DFT results

compound, symmetry, case, method, atomic spin population (Voronoi partitioning) [electrons]
4H-SiC, P63mc, "Mg on Si's site next to vanadium (V, which isn't a vacancy) on Si's site, 4H polytype, charge +1, spin 1, on the hexagonal site of Si and the quasi-cubic site of Si, about Cs symmetry, nucleus: Si with 4 C at 1.85 to 1.88 Å, 1.85 Å from the atom with the most spin, mean of 2 alike", r2SCAN on HSE06 geometries, 0.002